{"formula": "InGaZnO4 in a low-density amorphous state at 4.75 g/cm³", "case": "O atom (bonded to 1 Ga and 2 Zn; 3.67 Å from the defect) at interstitial H (charge -1; as a hydroxyl; nearest metals Zn at 2.5 Å, In at 2.9 Å, Ga at 3.3 Å, Ga at 3.4 Å and Zn at 3.6 Å)", "xc": "HSE06 on r2SCAN geometries", "remark": "such values missed their lab check; a learned potential made the glass; it may ionize in a larger cell; metals trap two of the electrons, and in HSE06 such forms are almost never as stable as charge +1", "¹⁷O C_Q [MHz]": 4.68}